First-principles data

(OH + H)/Si(100)-(2×1) at one pair per dimer with all OH along the same edge of the row, reaction O-H* + AlMe3 → O-AlMe2* + CH4 (first ligand exchange), simulation box cross-sectional area: 1.18 nm2 by HSE06-D3(BJ)//r2SCAN+rVV10 with a ωB97M-V cluster correction (remark: r2SCAN+rVV10 missed its lab check on barriers) => activation energy from the adsorbed state 0.82 eV, saddle-point energy relative to the reactant asymptote -0.51 eV, Ea,rev (from adsorbed products) 2.10 eV
adsorbate-free Cu(111), reaction H2 → H* + H* (dissociative adsorption), slab model with a 0.88 nm² lateral cell by rev-vdW-DF2//r2SCAN+rVV10 (remark: r2SCAN+rVV10 missed its lab check on barriers) => activation energy from the adsorbed state 0.56 eV, ΔETS with reactants at infinite separation as reference 0.53 eV, reverse activation energy 0.58 eV, overall reaction barrier, maximum energy rise from any state to a subsequent state 0.56 eV